Calculated properties

Formula; Space group; System; Theory; Remark; Result
gaseous Cu(acac)(NCMe); -; name: (acetonitrile)(acetylacetonato)copper; G0W0@ωB97X-D3(BJ)//ωB97X-D3(BJ); not checked against measurements; "binding energy of occupied level 1 (counted from the highest, with levels of like energy grouped) 7.0 eV; binding energy of occupied level 2 (counted from the highest, with levels of like energy grouped) 7.6 eV; binding energy of occupied level 3 (counted from the highest, with levels of like energy grouped) 7.8 eV; binding energy of occupied level 4 (counted from the highest, with levels of like energy grouped) 8.4 eV; binding energy of occupied level 5 (counted from the highest, with levels of like energy grouped) 9.5 eV; binding energy of occupied level 6 (counted from the highest, with levels of like energy grouped) 10.1 eV"
C; Fd3̄m, no. 227; arsenic–carbon defect pair (As_C–Cᵢ), charge 0, spin 1/2, about Cs symmetry, nucleus: As with 5 C at 1.79 to 2.01 Å, part of the defect, 2.41 Å from the atom with the most spin; hybrid DFT (HSE06); "its atoms moved far from the named sites; the isotropic part lacks core polarization; in a test radical the isotropic part was over 25% off the all-electron value"; "principal ⁷⁵As hyperfine value (smallest in size) 2.72 MHz; principal ⁷⁵As hyperfine value (middle in size) 3.35 MHz; principal ⁷⁵As hyperfine value (largest in size) 5.35 MHz"
zinc blende AlN with Hf on 2.08% of the cation sites and C on 2.08% of the anion sites; -; stress-free, one quasi-random Al47HfCN47 cell; r²SCAN+rVV10; -; "effective coordination number of Al 4.0; mean bond length of Al 1.895 Å; effective coordination number of Hf 4.0; mean bond length of Hf 2.038 Å; effective coordination number of N 4.0; mean bond length of N 1.896 Å"
4H-SiC; P6₃mc, no. 186; phosphorus–vacancy defect pair (P_Si–V_Si), 4H polytype, charge -1, Cs symmetry, atom: the defect's P, with 4 C as neighbours; DFT (r2SCAN); -; "single-atom (Einstein) wavenumber (stiffest axis, with all other atoms held) 584 cm-1; single-atom (Einstein) wavenumber (middle axis, with all other atoms held) 505 cm-1; single-atom (Einstein) wavenumber (softest axis, with all other atoms held) 470 cm-1"
Ga-substituted m-phase ZrO₂ (P21/c) with a Ga cation fraction of 6.25% and a compensating O-vacancy fraction of 1.56%; -; clamped to the polar phase's (001) plane at +2% biaxial strain, in its own lowest orientation, one quasi-random Zr30Ga2O63 cell; HSE06 on r²SCAN+rVV10 geometries; not checked against measurements; theoretical band gap (counting any defect levels) 5.26 eV
amorphous In-Ga-Zn oxide (In:Ga:Zn = 1:4:1); -; "O atom (neighbours Ga at 1.83 Å (which has 5 O), Ga at 1.93 Å (6 O), Zn at 2.10 Å (4 O), Ga at 2.12 Å (5 O); 3.88 Å from the defect) at an O vacancy (charge +2; the missing O was bonded to 1 In, 1 Ga and 1 Zn; nearest metals Zn at 2.2 Å, In at 2.4 Å, Ga at 2.7 Å, Ga at 3.2 Å and Ga at 3.8 Å), 1 eV broadening, energy scale calibrated to ZnO's measured peak"; r²SCAN with half a core hole; "not checked against measurements; a learned potential made the glass"; "peak cross-section of the O K-edge absorption (1st of 3 peaks) 1.15 Mb; peak cross-section of the O K-edge absorption (2nd of 3 peaks) 0.81 Mb; peak cross-section of the O K-edge absorption (3rd of 3 peaks) 0.90 Mb"
AlN; -; scandium–zirconium defect pair (Sc_Al–Zr_Al), charge -1, spin 1, about Cs symmetry, nucleus: N with 2 Al at 1.80 Å, 1 Zr at 2.09 Å and 1 Sc at 2.12 Å, 2.09 Å from the atom with the most spin; hybrid DFT (HSE06); -; "principal ¹⁴N hyperfine value (smallest in size) -1.29 MHz; principal ¹⁴N hyperfine value (middle in size) -2.13 MHz; principal ¹⁴N hyperfine value (largest in size) -4.19 MHz; core-polarization part of the isotropic ¹⁴N hyperfine coupling -0.13 MHz"
monoclinic (P21/c) ZrO2 with Gd on 12.5% of the cation sites and compensating vacancies on 3.12% of the O sites; -; clamped to the polar phase's (001) plane at +2% biaxial strain, in its own lowest orientation, one quasi-random Zr28Gd4O62 cell; DFT (r2SCAN); not checked against measurements; "shortest edge of the pseudocubic cell 5.205 Å; middle edge of the pseudocubic cell 5.224 Å; longest edge of the pseudocubic cell 5.415 Å"
decomposition of MoBr₂* to MoBr* + Br* over silicon-terminated tetragonal MoSi₂(112) with preadsorbed oxygen (12.1 atoms/nm²); -; 1.24 nm² cell; RPBE//rev-vdW-DF2; "the surface itself rearranges; the layer rearranges into a higher form than its reference, and a lower one may exist; the layer has a lower arrangement that the search missed; the saddle has no imaginary mode on a rigid slab; may include a further rebuilding of the surface"; reverse activation barrier from the separately adsorbed products 1.67 eV
polar o-Hf₀.₅Zr₀.₅O₂ co-doped with cation-site La (6.25%) and anion-site H (3.12%); -; stress-free, one quasi-random Hf15Zr15La2O62H2 cell; DFT (LDA); not checked against measurements; mean optical permittivity 5.33
aqueous-phase Si-C bond scission by acidic hydrolysis (H₃O⁺) in the SiF₃-CH₂Si(OH)₃ cluster model of SiC or SiCO; -; 3 further explicit waters, etchant at 1 mol/L, associative path; r²SCAN-D4/SMD//B3LYP-D4; "this method missed its lab check; probably too high, as the hydronium must stay beside the bond"; "Gibbs energy barrier at 25 °C (largest rise from the reactants or any minimum reached first) 163.6 kJ/mol; log10 of the Eyring rate per bond in s⁻¹ (25 °C, 1 mol/L of etchant) -15.9"
amorphous In-Zn oxide (In:Zn = 1:5); -; Zn atom (bonded to 3 O at 1.89 to 1.92 Å), defect-free, quenched sample 3; HSE06 on r²SCAN geometries; "such values missed their lab check; a learned potential made the glass"; quadrupole coupling C_Q of ⁶⁷Zn 53.9 MHz
m-ZrO₂; -; yttrium–vacancy defect pair (Y_Zr–V_O), charge 0, spin 1/2, on the O site with 3 Zr at a mean 2.09 Å, about C1 symmetry, nucleus: Zr with 7 O at 2.06 to 2.27 Å, 3.4 Å from the atom with the most spin; DD-PBE0 on HSE06 geometries; "hardly checked against measurements for such a metal; the orbital term is left out, and may be large; the isotropic part lacks core polarization"; axial ⁹¹Zr hyperfine coupling b (A∥ = a + 2b) -0.43 MHz
h-BN-like GaN with 8.33% In substitution on the cation sublattice, layers constrained to be planar; -; clamped to the wurtzite phase's (0001) plane at 0% biaxial strain, one quasi-random Ga44In4N48 cell; DFT (r2SCAN); not checked against measurements; energy relative to the wurtzite film 558.1 meV per formula unit
interstitial H atom near the interface of a HfO₂ layer on Ge(001); -; 2.3 Å into the Ge from interface 2, the lower (001) face of Ge against HfO2, bonded to 2 Ge at charge +1, bonded to 1 Ge at charge -1; HISS; "one site in one model; a metastable level in HSE06; the same calculation in HSE06 missed its lab check"; transition level above valence band of Ge (+1/0) 0.58 eV
hydroxylated α-cristobalite SiO₂(101) (single silanols, 4.9 OH/nm²); -; band of the O-H stretch of OH bonded to Si (one mode per cell) at the reacting site after the step Hf-O-H* + ZrCl4 → Hf-O-ZrCl3* + HCl (earlier: HfCl4 binds at O-H and loses Cl as HCl, then H2O replaces the grafted group's Cl with OH, releasing HCl (three times)), 1.6 nm² cell; DFT-PBEsol; "not checked against measurements; the product may have lower forms; rough, from few k-points"; infrared intensity (per cell, summed over both in-plane directions) 320 km/mol
alpha-Al2O3; R-3c; Mg on Al's site next to Zn on Al's site, charge -1, spin 1/2, about C1 symmetry, nucleus: O with 3 Al at 1.82 to 1.96 Å and 1 Mg at 2.09 Å, 2.73 Å from the atom with the most spin; hybrid DFT (HSE06); HSE06, which gave the structure, may spread the hole too far; "isotropic ¹⁷O hyperfine coupling a -7.37 MHz; axial ¹⁷O hyperfine coupling b (A∥ = a + 2b) -9.89 MHz; net spin on the atom (in its Voronoi cell) 0.056 electrons; net s spin on the atom (in its PAW sphere) 0.001 electrons; net p spin on the atom (in its PAW sphere) 0.050 electrons"
bare Si0.5Ge0.5(100), with buckled dimers (p(2×2)); -; "surface Si atom (bonded to Si and 2 Ge, and to Cl of the adsorbate; 0.4 Å below the adsorbate-free surface's top heavy atom) beside reacted TiCl4 (split into Cl3Ti (on Ge and Si) and Cl (on Si)), coverage 0.82 per nm²"; HSE06 ΔSCF on r²SCAN+rVV10 geometries; "its lab check passed, but had no case like this; one random arrangement of the alloy; other products may be lower"; "core-level Si 2p3/2 binding energy (from the vacuum level of the adsorbate-free surface, calibrated to one measured line) 104.79 eV; core-level Si 2p3/2 binding-energy shift (relative to the substrate's own line) 0.56 eV"
Fe_5 on NH-terminated TiN(111), NH filling every site of the next N layer; -; lowest form found, unreacted with the surface; r²SCAN+rVV10; "this method missed its lab check; rests on an intact structure that is metastable against reacting with the surface; its magnetic state differs between methods; an idealized termination"; "binding energy per atom against isolated adatoms (positive if bound) 0.11 eV; energy to detach one atom as an isolated adatom -0.22 eV; energy per atom relative to the bulk metal 1.90 eV; binding energy per atom against free atoms (positive if bound) 2.98 eV; energy to split into adsorbed clusters of 3 and 2 atoms 0.05 eV"
gaseous CBrI; -; name: bromoiodomethylene; binary-encounter-Bethe (BEB) theory on G0W0 levels//ωB97X-D3(BJ); not checked against measurements; "electron-impact ionization rate coefficient (Maxwellian electrons, kT = 2 eV) 5.2e-16 m³/s; electron-impact ionization rate coefficient (Maxwellian electrons, kT = 3 eV) 3.8e-15 m³/s; electron-impact ionization rate coefficient (Maxwellian electrons, kT = 5 eV) 2.2e-14 m³/s; electron-impact ionization rate coefficient (Maxwellian electrons, kT = 10 eV) 9.9e-14 m³/s"
amorphous In-Ga-Zn-O (In:Ga:Zn = 3:1:1); -; "O atom (bonded to 3 In and 1 Ga; 2.47 Å from the defect) at an O vacancy with one H 2.8 Å away (charge -1; as H on metal; the missing O was bonded to 3 In; the metals nearest to the vacant site are In at 1.6 Å, In at 1.8 Å, In at 2.3 Å, In at 3.2 Å and Ga at 3.6 Å)"; HSE06 on r²SCAN geometries; "such values missed their lab check; a learned potential made the glass; it may ionize in a larger cell; metals trap two of the electrons, and in HSE06 such forms are almost never as stable as charge +1"; quadrupole coupling C_Q of ¹⁷O -2.18 MHz
AlNi; Pm3̄m, no. 221; osmium-on-aluminum substitution; optB86b-vdW on r²SCAN geometries; not checked against measurements; solution energy (against bulk Os and bulk Al) 2.53 eV
As_2O≡Ga• centre near the interface of Al₂O₃ on cation-terminated In₀.₅Ga₀.₅As(001); -; 0.5 Å into the In0.5Ga0.5As from interface 2, the lower cation-terminated (001) face of In0.5Ga0.5As against Al2O3, total charge -1, reaction: Ga-H → bare Ga + H in a nearby bond; HSE06 + transition-state theory with a kT/h prefactor; "one path at one site in one model; the bonds that change differ from those named; not checked against measurements"; "log10 of the zero-point-corrected forward rate per second (at 125 °C) -3.2; log10 of the zero-point-corrected forward rate per second (at 400 °C) 3.6; log10 of the zero-point-corrected reverse rate per second (at 125 °C) 8.1; log10 of the zero-point-corrected reverse rate per second (at 400 °C) 10.3"
Ta substituting for Ir at the Σ5 (310)[001] symmetric tilt grain boundary in IrAl with the CsCl structure; -; one solute atom per 0.85 nm²; RPBE; not checked against measurements; Rice-Wang change in the work of separation per solute atom (negative if embrittling) (solute at its most stable site on either fracture surface) 0.21 eV
BiSbTe₃; P2/m, no. 10; lithium-on-bismuth substitution, an ordered alloy; r²SCAN+rVV10 with HSE06 band edges + a hydrogenic model with r²SCAN's band mass; "an unsure finite-size correction; spin-orbit coupling matters here, and is left out; this method missed its lab check"; "transition level above valence band (0/-1) 0.00 eV; transition level below conduction band (0/-1) 0.60 eV; transition level above valence band (-1/-2) 0.00 eV; transition level below conduction band (-1/-2) 0.60 eV"
SrF₂(110) slab; Fm3̄m, no. 225; fluorite-type structure, 16.4 Å slab, with a stepped cut in a cell of 4.09 × 11.58 Å, for the F atom 2.02 Å below the outermost atom; DFT (r2SCAN); -; "Bader charge -0.86 e; shortest F-Sr distance 2.438 Å"
AlGaSb₂; P4̄m2, no. 115; phosphorus-on-gallium substitution, an ordered alloy; hybrid DFT (HSE06); -; "zero phonon line (hole capture at charge 0) 0.60 eV; relaxation energy (hole capture at charge 0) 0.10 eV; mean phonon energy (hole capture at charge 0) 26 meV; lower bound on the Huang Rhys factor (hole capture at charge 0) 3.8; classical barrier to nonradiative capture (hole capture at charge 0) 0.67 eV; emission peak if radiative (hole capture at charge 0) 0.51 eV"
water attack facilitated by NH₃(aq) on the SiN_x model cluster Si(NHSiH₃)(OH)₂-NHSiH₃ with rupture of the Si–N bond; -; 3 further explicit waters, etchant at 1 mol/L, associative path; r²SCAN-D4/SMD//B3LYP-D4; "this method missed its lab check; the change with temperature is unreliable; ωB97M-V's Si-N barriers are far below those from measured etch rates"; log10 of the Eyring rate per bond in s⁻¹ (80 °C, 1 mol/L of etchant) 3.5
a bilayer of BiTeI (I-Bi-Te from the bottom) on BiTeI (Te-Bi-I from the bottom) in AbC BcA stacking; -; sites lettered from the bottom, anions in capitals; optB86b-vdW; "not checked against measurements; sensitive to the choice of valence shells"; "energy relative to AbC AbC stacking 3.29 meV per unit cell; interlayer spacing between the facing atomic planes 3.308 Å"
[Hf(C₂H₅O₂)(OH)(H₂O)₆]²⁺(aq); -; "dodecahedral, singlet, ligand bound by 1 alcohol O, protonated at alcohol O; ligand, in any protonation state: ethylene glycol"; ωB97M-V/SMD//B3LYP-D4 with no outer waters; -; "intrinsic atomic orbital charge on Hf 1.72 e; intrinsic atomic orbital charge on the ethylene glycol ligand -0.28 e; mean intrinsic atomic orbital charge per water ligand 0.17 e; intrinsic atomic orbital charge on the hydroxide ligand -0.48 e; intrinsic atomic orbital charge on the most positive H 0.443 e"
gallium zinc oxide (amorphous, 2 Ga per 1 Zn); -; O atom (bonded to 1 Ga and 3 Zn at 1.84 to 2.27 Å), defect-free, quenched sample 8; HSE06 on r²SCAN geometries; "such values missed their lab check; a learned potential made the glass"; quadrupole coupling C_Q of ¹⁷O 2.79 MHz
clean Ir(111); -; band of the antisymmetric C-H stretch of CH3 bonded to N (2 modes per cell) at the reacting site before the step NMe2* + H* → HNMe2 (earlier: HNMe2 dissociates at a bond to H), 1.0 nm² cell; DFT-PBEsol; -; mean length of the stretching bonds 1.106 Å